Compound	Space group	Theory	Remark	ΔHf [eV/atom]
Pt4Si3Ge	R3m, #160	SCAN	doubtful: it includes the strain energy of another functional's geometry	-0.61
SnMoS2Se2	P-6m2, #187	hybrid DFT (HSE06)	doubtful: it includes the strain energy of another functional's geometry	-0.37